formula  space group  system  method  mean outward shift of the defect site's first shell of neighbours [Å]  largest shift of a host atom [Å]
NbMo<sub>3</sub>CN<sub>3</sub>  No. 156  neutral niobium antisite on the molybdenum site (site 1 of 3), simulation box of 32 atoms  DFT (PBEsol)  0.021  0.056
6H-SiC  P63mc  neutral C vacancy (site 1 of 3), 48-atom cell  DFT (PBE)  0.042  0.068
Sn<sub>3</sub>GeO<sub>8</sub>  No. 10  neutral germanium antisite on the tin site (site 2 of 2), simulation box of 24 atoms  DFT (PBEsol)  -0.107  0.122
Li<sub>2</sub>LuIn  No. 225  neutral indium antisite on the lithium site, simulation box of 32 atoms  DFT (PBE)  0.109  0.126
BiSb3Se3Te3  Cm  neutral Sb-on-Se antisite (next to 3 Bi and 3 Sb), 30-atom cell  PBE+D3(BJ)  0.027  0.119
Ga<sub>4</sub>PAs<sub>2</sub>Sb  No. 25  neutral arsenic antisite on the antimony site, simulation box of 32 atoms  DFT (PBEsol)  -0.124  0.127
HfZrSe3Te  P3m1  neutral Hf vacancy, 24-atom cell  r2SCAN+D3(BJ)  0.115  0.445
cubic GaSb  -  neutral gallium-site vacancy, simulation box of 32 atoms  DFT (PBE)  -0.366  0.366
Sn<sub>2</sub>Ge<sub>3</sub>SiN<sub>8</sub>  No. 5  neutral germanium-site vacancy (site 1 of 2), simulation box of 28 atoms  DFT (PBE)  0.029  0.287
Ba<sub>3</sub>ZrTi<sub>2</sub>O<sub>9</sub>  No. 35  neutral oxygen-site vacancy (next to 1 Ti and 1 Zr), simulation box of 30 atoms  DFT (PBEsol)  0.120  0.137
CdZnO<sub>2</sub>  No. 156  neutral cadmium-site vacancy, simulation box of 36 atoms  DFT (PBEsol)  0.041  0.277
ScIn<sub>3</sub>Al<sub>2</sub>N<sub>6</sub>  No. 156  neutral nitrogen-site vacancy (next to 3 Al and 1 In), simulation box of 36 atoms  DFT (PBE)  0.129  0.370
MnO  No. 166  neutral manganese-site vacancy, simulation box of 28 atoms  DFT (PBE)  0.262  0.281
PdTe<sub>2</sub>  No. 164  neutral palladium-site vacancy, simulation box of 27 atoms  DFT (PBEsol)  0.169  0.169
InGaZnO<sub>4</sub>  No. 160  neutral zinc-site vacancy, simulation box of 28 atoms  DFT (PBEsol)  0.155  0.181
benitoite (BaTiSi<sub>3</sub>O<sub>9</sub>)  -  neutral oxygen-site vacancy (2-fold site), simulation box of 28 atoms  DFT (PBE)  -0.190  0.224
PtPBr  No. 156  neutral bromine antisite on the platinum site, simulation box of 27 atoms  r2SCAN+D3(BJ)  0.551  0.574
α-SnO  -  neutral oxygen-site vacancy, simulation box of 32 atoms  r2SCAN+rVV10  -0.045  0.046
2H-AlN  -  neutral nitrogen-site vacancy, simulation box of 36 atoms  DFT-LDA  -0.025  0.036
MgAg  R-3m  neutral Ag vacancy, 32-atom cell  DFT (PBEsol)  -0.010  0.072
CdHgTe<sub>2</sub>  No. 160  neutral tellurium-site vacancy (next to 3 Cd and 1 Hg), simulation box of 32 atoms  DFT (PBEsol)  -0.271  2.285
CoNi<sub>3</sub>Si<sub>8</sub>  No. 221  neutral silicon-site vacancy, simulation box of 24 atoms  DFT (PBE)  0.034  0.089
MnZnO<sub>2</sub>  No. 1  neutral zinc-site vacancy (site 2 of 2), simulation box of 32 atoms  DFT (PBE)  0.347  0.403
GaAlAs<sub>2</sub>  No. 156  neutral aluminum-site vacancy, biaxially strained by -0.8% in the (0001) plane, cell of 36 atoms  DFT (PBEsol)  -0.282  0.334